SnZrO3 (space group R-3, #148) by r2SCAN+U+rVV10 => density ρ 4.97 g/cm^3, E_compound − E_competing phases 165 meV/atom